gaseous MgCp(iPr), name: (cyclopentadienyl)(isopropyl)magnesium
functional: ωB97M-V without VV10//ωB97X-D3(BJ)
remark: not checked against measurements
mean static electronic polarizability: 17.3 Å³